Compound	Space group	Theory	Result
hexagonal SrLiSb	P6̄m2, hexagonal	r2SCAN+SOC	effective mass of electrons 0.61 m_e
Si2C3	I-4m2	PBEsol	lowest Γ-point phonon frequency excluding acoustic modes (imaginary reported as negative) 222.3 cm-1; average κL at room temperature 71.86 W/(m K); lattice thermal conductivity perpendicular to the c axis at room temperature 77.66 W/(m K); average lattice thermal conductivity of the isotopically pure crystal at room temperature 76.18 W/(m K)